Simulation summary

Bi2O3 (P-421c), (101) surface by r2SCAN => ionization potential (IP) 5.0 eV
LiBrF4 (P4/nmm), (001) surface by r2SCAN+rVV10 => ionization potential (IP) 7.8 eV